Calculated properties

Task: estimate the r²SCAN result for the (110) surface of RuSbP (Pmn21) (10.6 Å film) (remark: doubtful: it includes the strain energy of another functional's geometry).
Answer: γ_surf 1.23 J/m^2

Task: estimate the PET-OMat-S (machine-learned potential) result for the (010) surface of NbCoAl (Pnma) (5.8 Å film).
Answer: γ_surf 2.02 J/m^2